[r2SCAN+rVV10] Ba₂FeSe₃ (Pnma): electron density-of-states effective mass = 14 m_e, effective density of states in the conduction band at 300 K = 1.3e+21 cm^-3, energy distance to the next-lowest conduction band with the same spin orientation = 0.00 eV, effective mass of a hole (m*h) = 9.2 m_e, hole density-of-states effective mass = 6.8 m_e, effective valence band density of states (300 K) = 4.5e+20 cm^-3
[DFT (r2SCAN)] Bi24O33(AsO4)2 (P222): electron density-of-states effective mass = 1.2 m_e, effective density of states in the conduction band at 300 K = 3.3e+19 cm^-3, ΔE to next CB = 0.12 eV, effective mass of a hole (m*h) = 1.6 m_e, hole density-of-states effective mass = 3.2 m_e, effective valence band density of states (300 K) = 1.4e+20 cm^-3
[DFT (r2SCAN)] Na₃Al(SO₄)₃ (R3̄): electron density-of-states effective mass = 0.53 m_e, effective density of states in the conduction band at 300 K = 9.8e+18 cm^-3, ΔE to next CB = 2.08 eV, effective mass of a hole (m*h) = 13 m_e, hole density-of-states effective mass = 16 m_e, effective valence band density of states (300 K) = 1.5e+21 cm^-3
[r2SCAN+rVV10] Rb₂Ge₃P₃ (C2/m): electron density-of-states effective mass = 1.5 m_e, effective density of states in the conduction band at 300 K = 4.8e+19 cm^-3, ΔE to next CB = 0.26 eV, effective mass of a hole (m*h) = 1.6 m_e, hole density-of-states effective mass = 2.8 m_e, effective valence band density of states (300 K) = 1.2e+20 cm^-3
[r2SCAN+rVV10] C20H24N2O6 (P-1): electron density-of-states effective mass = 4.0 m_e, effective density of states in the conduction band at 300 K = 2e+20 cm^-3, ΔE to next CB = 1.13 eV, effective mass of a hole (m*h) = 2.6 m_e, hole density-of-states effective mass = 5.0 m_e, effective valence band density of states (300 K) = 2.8e+20 cm^-3
[DFT (r2SCAN)] AcZnIO₆ (P312): electron density-of-states effective mass = 0.55 m_e, effective density of states in the conduction band at 300 K = 1e+19 cm^-3, ΔE to next CB = 3.56 eV, effective mass of a hole (m*h) = 5.4 m_e, hole density-of-states effective mass = 11 m_e, effective valence band density of states (300 K) = 9.4e+20 cm^-3
[r2SCAN+rVV10] Cs8In2O7 (P21/c): electron density-of-states effective mass = 0.38 m_e, effective density of states in the conduction band at 300 K = 5.9e+18 cm^-3, ΔE to next CB = 0.40 eV, effective mass of a hole (m*h) = 9.7 m_e, hole density-of-states effective mass = 10 m_e, effective valence band density of states (300 K) = 8.5e+20 cm^-3
[DFT (r2SCAN)] SrB2S4 (I4/m): electron density-of-states effective mass = 0.77 m_e, effective density of states in the conduction band at 300 K = 1.7e+19 cm^-3, ΔE to next CB = 0.22 eV, effective mass of a hole (m*h) = 1.1 m_e, hole density-of-states effective mass = 2.9 m_e, effective valence band density of states (300 K) = 1.2e+20 cm^-3